DFT results

cubic ordered SrBr0.5Cl1.5 (Pn-3m) was studied in PBE0, where its E_g (PBE0) equals 6.94 eV. LaBN2 (Cmc21) was studied in PBE0, where its E_g (PBE0) equals 3.90 eV. Within PBE0, hexagonal Rb6ZnTe4 (P63mc) is found to have an E_g (PBE0) of 2.89 eV.